DFT results

r2SCAN gives BaMg5Sn2 (#71) an interband ε2 (0.5 eV) of 21, an interband ε2 (0.75 eV) of 24, an interband ε2 (1 eV) of 28, an interband ε2 (1.25 eV) of 23, an interband ε2 (1.5 eV) of 27 and an interband ε2 (2 eV) of 30.
r2SCAN gives Ti4CuSnC2 (P-6m2) an interband ε2 (0.5 eV) of 43, an interband ε2 (0.75 eV) of 42, an interband ε2 (1 eV) of 41, an interband ε2 (1.25 eV) of 27, an interband ε2 (1.5 eV) of 17 and an interband ε2 (2 eV) of 20.